Q: What does hybrid DFT (HSE06) give for an O vacancy (charge +1; the missing O was bonded to 1 Ga and 2 Zn; nearest metals Ga at 1.7 Å, Zn at 1.9 Å, Zn at 2.0 Å, Ga at 3.1 Å and Zn at 3.2 Å) in amorphous Ga-Zn oxide (Ga:Zn = 1:5) (remark: not checked against measurements; a learned potential made the glass)?
A: The energy with respect to the mean of the two adjacent charge states (positive means this state is never stable) is 0.88 eV.

Task: estimate the hybrid DFT (HSE06) result for an O vacancy (charge +1; the missing O was bonded to 3 In and 1 Ga; nearest metals In at 1.5 Å, In at 2.1 Å, In at 2.4 Å, Ga at 2.8 Å and In at 3.6 Å) in non-crystalline InGaZnO4 formed by cooling at 270 kelvin per picosecond (remark: not checked against measurements; a learned potential made the glass).
Answer: energy with respect to the mean of the two adjacent charge states (positive means this state is never stable) 0.65 eV

Task: estimate the hybrid DFT (HSE06) result for an O vacancy holding one H (charge 0; as H on metal; the missing O was bonded to 2 Ga and 1 Zn; nearest metals Zn at 1.9 Å, Ga at 2.0 Å, Ga at 2.0 Å, Zn at 2.5 Å and Ga at 3.3 Å) in Ga-Zn-O in the amorphous phase (Ga:Zn at. ratio 1:2) (remark: not checked against measurements; a learned potential made the glass; it may ionize in a larger cell).
Answer: energy with respect to the mean of the two adjacent charge states (positive means this state is never stable) 0.47 eV

Task: estimate the hybrid DFT (HSE06) result for an O vacancy (charge +1; the missing O was bonded to 3 In; nearest metals In at 2.0 Å, In at 2.1 Å, In at 2.3 Å, In at 3.3 Å and Ga at 3.6 Å) in amorphous In-Ga-Zn-O (In:Ga:Zn = 3:1:1) (remark: not checked against measurements; a learned potential made the glass; it may ionize in a larger cell).
Answer: energy with respect to the mean of the two adjacent charge states (positive means this state is never stable) 0.53 eV

Q: What does hybrid DFT (HSE06) give for an O vacancy (charge +1; the missing O was bonded to 2 Ga and 2 Zn; nearest metals Ga at 2.0 Å, Ga at 2.1 Å, Zn at 2.5 Å, Zn at 2.7 Å and Ga at 3.1 Å) in amorphous Ga-Zn oxide (Ga:Zn = 5:1) (remark: not checked against measurements; a learned potential made the glass)?
A: The energy with respect to the mean of the two adjacent charge states (positive means this state is never stable) is 0.39 eV.

Task: estimate the hybrid DFT (HSE06) result for an O vacancy (charge +1; the missing O was bonded to 2 In, 1 Ga and 1 Zn; nearest metals In at 1.9 Å, Zn at 2.2 Å, In at 2.4 Å, Ga at 2.6 Å and Ga at 3.7 Å) in amorphous In-Ga-Zn-O (In:Ga:Zn = 2:3:1) (remark: not checked against measurements; a learned potential made the glass; it may ionize in a larger cell).
Answer: energy with respect to the mean of the two adjacent charge states (positive means this state is never stable) 0.17 eV

Task: estimate the hybrid DFT (HSE06) result for an O vacancy holding two H (charge +1; as one H on metal and a hydroxyl; the missing O was bonded to 2 In and 1 Ga; nearest metals Ga at 1.9 Å, In at 2.4 Å, In at 2.5 Å, Zn at 3.2 Å and Zn at 3.7 Å) in amorphous In-Ga-Zn-O (In:Ga:Zn = 5:1:6) (remark: not checked against measurements; a learned potential made the glass).
Answer: energy with respect to the mean of the two adjacent charge states (positive means this state is never stable) 0.53 eV

Q: What does hybrid DFT (HSE06) give for an O vacancy (charge +1; the missing O was bonded to 1 Ga and 2 Zn; nearest metals Ga at 1.7 Å, Zn at 1.9 Å, Zn at 2.8 Å, Ga at 3.3 Å and Zn at 3.4 Å) in amorphous In-Ga-Zn-O (In:Ga:Zn = 1:1:4) (remark: not checked against measurements; a learned potential made the glass)?
A: The energy with respect to the mean of the two adjacent charge states (positive means this state is never stable) is 1.57 eV.

Task: estimate the hybrid DFT (HSE06) result for an O vacancy holding one H (charge 0; as H on metal; the missing O was bonded to 2 Ga and 2 Zn; nearest metals Zn at 1.9 Å, Ga at 2.1 Å, Ga at 2.1 Å, Zn at 2.3 Å and Zn at 3.2 Å) in Ga-Zn-O in the amorphous phase (Ga:Zn at. ratio 1:1) (remark: not checked against measurements; a learned potential made the glass).
Answer: energy with respect to the mean of the two adjacent charge states (positive means this state is never stable) 1.12 eV

Q: What does hybrid DFT (HSE06) give for an O vacancy (charge +1; the missing O was bonded to 2 In and 1 Zn; nearest metals Zn at 1.7 Å, In at 1.8 Å, In at 2.3 Å, In at 3.3 Å and Zn at 3.6 Å) in In-Zn-O in the amorphous phase (In:Zn at. ratio 1:2) (remark: not checked against measurements; a learned potential made the glass)?
A: The energy with respect to the mean of the two adjacent charge states (positive means this state is never stable) is 1.23 eV.

Task: estimate the hybrid DFT (HSE06) result for an O vacancy (charge +1; the missing O was bonded to 2 In and 1 Ga; nearest metals In at 2.0 Å, In at 3.0 Å, Ga at 3.1 Å, Ga at 3.2 Å and Ga at 3.3 Å) in In-Ga-O in the amorphous phase (In:Ga at. ratio 1:1) (remark: not checked against measurements; a learned potential made the glass).
Answer: energy with respect to the mean of the two adjacent charge states (positive means this state is never stable) 0.35 eV

Task: estimate the hybrid DFT (HSE06) result for an O vacancy (charge +1; the missing O was bonded to 3 Ga; nearest metals Ga at 1.7 Å, Ga at 1.7 Å, Ga at 1.8 Å, Ga at 3.7 Å and Ga at 3.7 Å) in amorphous Ga2O3 (remark: not checked against measurements; a learned potential made the glass).
Answer: energy with respect to the mean of the two adjacent charge states (positive means this state is never stable) 0.98 eV